DFT results

| formula | symmetry | system | experimental value | method | remark | bulk resistivity at room temperature [micro-ohm cm] |
|---|---|---|---|---|---|---|
| BaZrCu | P4/nmm, #129 | on the lattice of BaZrPt | - | PBEsol | - | 93 |
| Nb2Rh | I4/mcm, #140 | - | - | PBEsol | - | 53 |
| HfIr4Al3 | P4/mmm | - | - | PBEsol | - | 9 |
| Ti3Mo5 | C2, #5 | - | - | r2SCAN | - | 24 |
| Pt | Fm-3m | +1% biaxial strain in the (110) plane, other dimensions held | unstrained Pt (fcc, Fm-3m): resistivity 11 μΩ cm (293 K) | PBEsol | - | 9 |
| Ca2RhNiGe2 | P-4m2, #115 | - | - | r2SCAN | - | 47 |
| Pt2CdAl | P4/mmm, #123 | on the lattice of Pt2CdZn | - | PBEsol | - | 5 |
| CaCuPN | P4/nmm | - | - | PBEsol | - | 13 |
| dinickel silicide (Ni2Si) | Pmmn, #59 | on the lattice of Ni2Ge | unstrained Ni2Si (orthorhombic, Pnma): resistivity 25 μΩ cm (approximate) | r2SCAN | - | 17 |
| TiNbGe | P-62m, #189 | - | - | PBEsol | doubtful | 117 |
| Zr4CN3 | P2/m | - | - | r2SCAN | - | 27 |
| CaMgRh2Ge2 | P-3m1 | - | - | r2SCAN | - | 20 |
| TaV2CN2 | Cm | - | - | PBEsol | - | 35 |
| CaYRh2 | Fm-3m | - | - | r2SCAN | - | 4 |
| RuRhGaGe | F-43m | - | - | r2SCAN | - | 20 |
| MgAu3 | I4/mmm | on the lattice of TiAu3 | - | r2SCAN | - | 6 |